Calculated properties

When In adatom on freestanding monolayer 1T-SnSe2 is calculated with DFT-HSE06 (remark: a shallow level, mostly set by the cell's size; depends on the cell's size; such values missed their lab check), the (1+/0) defect level above the top of the valence band is 1.14 eV, the (1+/0) defect level below the bottom of the conduction band is 0.38 eV and the (+1/0) transition level referenced to vacuum is -5.44 eV. We ran r2SCAN+rVV10 on the reaction TiCl4 → TiCl3* + Cl* (dissociative adsorption) on bare Cu2O(111) (periodic cell with a 1.24 nm² cross section) (remark: not checked against measurements) and found that its ΔE from isolated reactants to the product in its lowest-energy configuration found is -3.51 eV. When an O atom (bonded to 1 In and 2 Ga; 2.17 Å from the defect) at an O vacancy holding two H (charge +2; as one H on metal and a hydroxyl; the missing O was bonded to 1 In and 2 Ga; nearest metals Ga at 1.8 Å, Ga at 1.9 Å, In at 2.5 Å, Ga at 3.2 Å and Ga at 3.6 Å) in amorphous indium gallium oxide with an atomic In:Ga ratio of 1:5 is calculated with LAK on r2SCAN geometries (remark: such values missed their lab check; a learned potential made the glass), the ¹⁷O quadrupolar coupling constant C_Q is 6.17 MHz. When the band of the symmetric Ru-C stretch of CH3 bonded to three Ru (3 modes per cell) at the reacting site after the step AlMe2* → AlMe* + Me* (earlier: AlMe3 monomer dissociates at its bond to Me) on pristine Ru(0001) slab (lateral cell size 1.0 nm²) is calculated with DFT-PBEsol (remark: not checked against measurements; one Me had left the Al atom beforehand, which the equation doesn't show; the product may have lower forms), the IR intensity per cell with the field normal to the surface is 0.3 km/mol. When gaseous InMe(OH)2 (name: dihydroxo(methyl)indium) is calculated with binary-encounter-Bethe (BEB) theory on G0W0 levels//ωB97X-D3(BJ) (remark: this method missed its lab check), the peak electron-impact TICS is 11.6 Å². When polar orthorhombic (Pca21) ZrO2 with Ba on 6.25% of the cation sites and Ta on 12.5% of the cation sites (stress-free, one quasi-random Zr26Ta4Ba2O64 cell, uniform polarization reversal with oxygen crossing the cation planes, through Pbcm) is calculated with DFT (LDA) (remark: not checked against measurements), the switching barrier E_b is 81.5 meV per formula unit, the total energy change on polarization reversal with the dopant configuration frozen is 2.2 meV per formula unit and the ferroelectric polarization P_s along c, half of the total reversal 2P_s is 62.7 μC cm⁻². When a C atom (bonded to 3 H and C) of intact adsorbed EtSH on chlorinated rutile TiO2(110), with 2.6 terminal Cl and 2.6 bridging Cl per nm² (0.87 nm⁻² coverage) is calculated with r2SCAN ΔSCF on r2SCAN+rVV10 geometries (remark: not checked against measurements), the E_b(C 1s) − E_b(1s of C bonded to 3 H and C in gaseous EtSH) is -0.22 eV, the initial-state part of the C 1s shift (relative to C bonded to 3 H and C in gaseous EtSH) is 1.08 eV and the final-state (screening) part of the C 1s shift (relative to C bonded to 3 H and C in gaseous EtSH) is -1.30 eV. We ran DFT-r2SCAN on an O atom (bonded to 4 In; 3.18 Å from the defect) at an O vacancy holding one H (charge +1; as H on metal; the missing O was bonded to 1 In and 2 Zn; nearest metals Zn at 1.8 Å, Zn at 1.9 Å, In at 2.0 Å, In at 3.2 Å and In at 3.7 Å) in amorphous indium zinc oxide with an atomic In:Zn ratio of 5:1 (remark: such values missed their lab check; a learned potential made the glass) and found that its ¹⁷O quadrupolar coupling constant C_Q is -2.03 MHz and its electric field gradient asymmetry parameter is 0.61. When Si2H6* → SiH3SiH2* + H* on I-precovered, Si-terminated Mo3Si(110) (5.9 I/nm²) (simulation cell of 1.35 nm² in the surface plane) is calculated with harmonic transition-state theory on r2SCAN+rVV10//rev-vdW-DF2 (remark: the same calculation in rev-vdW-DF2 missed its lab check on clean surfaces' barriers; it may split as it lands; getting through the layer probably has a higher barrier), the base-10 logarithm of the forward reaction rate constant in s⁻¹ at 200 °C is 7.2, the base-10 logarithm of the forward reaction rate constant in s⁻¹ at 300 °C is 7.8 and the base-10 logarithm of the forward reaction rate constant in s⁻¹ at 400 °C is 8.2. We ran RPBE//rev-vdW-DF2 on the Rh(100) surface reaction Rh(cod)* + O* → Rh* + cyclo[CH(O)CH2CH2CHCHCH2CH2CH]* (cod: 1,5-cyclooctadiene) (remark: the saddle is only one stage's, and another may be higher; DFT didn't follow the whole path) and found that its reaction barrier referenced to the separately adsorbed reactants is 2.56 eV. We ran DFT-HSE06 on interstitial Co in Ga3AlP4 in P-43m (an ordered alloy) and found that its r_min(Co–Ga), charge state q = +1 is 2.49 Å and its r_min(Co–P), charge state q = 0 is 2.37 Å. When SiH3I* → SiH3* + I* on the Si/Ti-terminated C54-TiSi2(131) surface (lattice parameters a < b < c) is calculated with rev-vdW-DF2 (remark: not checked against measurements), the reaction energy with each species adsorbed separately is -1.10 eV. We ran LAK on r2SCAN geometries on an In atom (bonded to 5 O; 4.00 Å from the defect) at an O vacancy holding two H (charge +2; as one H on metal and a hydroxyl; the missing O was bonded to 3 In and 1 Ga; nearest metals In at 2.1 Å, Ga at 2.2 Å, In at 2.2 Å, In at 2.5 Å and In at 3.4 Å) in amorphous indium gallium oxide with an atomic In:Ga ratio of 3:1 (remark: such values missed their lab check, which had only other elements; a learned potential made the glass) and found that its C_Q(¹¹⁵In) is 290 MHz. We ran r2SCAN on HSE06 geometries on the (Fe_Ga + N_O) complex in β-gallium oxide (charge +1, spin 5/2, on the Ga site with 6 O at a mean 2.00 Å and the O site with 3 Ga at a mean 1.87 Å, about Cs symmetry, nucleus: O with 3 Ga at 1.82 to 2.06 Å and 1 Fe at 2.13 Å, 2.13 Å from the atom with the most spin, mean of 2 alike) (remark: in a test radical the isotropic part was over 25% off the all-electron value) and found that its isotropic part of the ¹⁷O hyperfine tensor is -10.8 MHz and its ¹⁷O dipolar hyperfine coupling T (A∥ = a_iso + 2T) is -2.80 MHz. When an ordered monolayer of the amine C10H6F17N (R-NH2 → RNH2*, R = 1H,1H,2H,2H-perfluorodecyl) on pristine m-ZrO2(001) (areal density 2.48 nm⁻², 2-molecule supercell) is calculated with BEEF-vdW on rev-vdW-DF2 geometries (remark: not checked against measurements; the surface may rebuild to a lower form; includes a rearrangement of the surface), the SAM formation energy per molecule vs the unfunctionalized surface and gas-phase precursor (negative if exothermic) is -1.91 eV. We ran DFT-PBEsol on layered hexagonal phase of GaN containing strontium at 4.17% and titanium at 4.17% of the cation sites, constrained to stay flat (fully relaxed Ga44Sr2Ti2N48 supercell, one special quasi-random structure) (remark: not checked against measurements) and found that its cell length a is 3.354 Å and its cell parameter c is 4.706 Å. We ran HSE06 on r2SCAN+rVV10 geometries on perovskite CaTiO3 with 2 Ca replaced by Na and 2 Ti by Nb in a supercell of 8 formula units (single stress-free SQS cell, P1) (remark: not checked against measurements) and found that its calculated energy gap is 3.94 eV. When migration of the iron interstitial in hexagonal titanium diboride (TiB2) in P6/mmm is calculated with RPBE on r2SCAN geometries (remark: not checked against measurements), the migration barrier within the (001) plane is 0.21 eV and the 3D migration barrier is 1.95 eV. When the gas-phase dissociative ionization e⁻ + YCl2(NHtBu) → YCl2 + NHtBu⁺ (rearranged) + 2 e⁻ is calculated with CCSD(T)//ωB97X-D3(BJ) (remark: not checked against measurements), the thermodynamic threshold energy at 0 K is 9.23 eV. We ran transition-state theory on RPBE on a single Mo adatom at a B step (with a triangular microfacet) of Co(0001) (remark: the same calculation in r2SCAN+rVV10 missed its lab check on barriers; the search for paths was incomplete; a saddle lies slightly off the traced path) and found that its single-path rate of adatom descent at the step via the hopping mechanism at 25 °C is 0.73 s⁻¹, its single-path rate of adatom descent at the step via the hopping mechanism at 100 °C is 270 s⁻¹, its single-path rate of adatom descent at the step via the hopping mechanism at 250 °C is 230000 s⁻¹ and its single-path rate of adatom descent at the step via the hopping mechanism at 400 °C is 9.6e+06 s⁻¹. We ran DFT-PBEsol on C at a vacancy of Al near Al on Ru's site in Ru2Al3 in I4/mmm (remark: not checked against measurements) and found that its formation energy relative to that of interstitial C next to a vacancy of Ru is -0.50 eV. When an F atom (bonded to C; one of 3 alike) of intact adsorbed CF4 on bare (0001)-oriented β-Si3N4 surface (0.67 nm⁻² coverage) is calculated with r2SCAN on r2SCAN+rVV10 geometries (remark: the surface is metastable, as it has a lower form; at best metastable, as a reacted form is lower; less sure, as electrons probably drifted into a level that the hole pulls down), the net Bader charge of the core-ionized fluorine atom, core-hole charge included is 0.09 e and the Bader electrons gained by the adsorbate upon core-hole creation (overestimates the charge transfer) is 0.10. We ran RPBE on r2SCAN geometries on Bi migration by the vacancy mechanism in TiAlN2 in I41/amd (an ordered alloy, on N's site, paired with a vacancy of N) (remark: not checked against measurements; activation energies built on it missed their lab check) and found that its migration barrier within the (001) plane is 3.20 eV, its upper bound on the migration barrier for three-dimensional diffusion is 3.26 eV and its peak energy of the highest impurity–vacancy exchange step, measured from the most strongly bound impurity–vacancy pair is 2.38 eV. When the point defect Cl_i in cubic iron (Fe) in Im-3m (FM, other low-energy site, Cl–Fe CN = 5, distance to nearest ideal Fe site = 1.47 Å) is calculated with RPBE (remark: not checked against measurements; the small cell strains the interstitial, raising its energy), the ΔE above the RPBE lowest-energy site, where Cl has 6 Fe neighbors, excluding ZPE is 0.15 eV.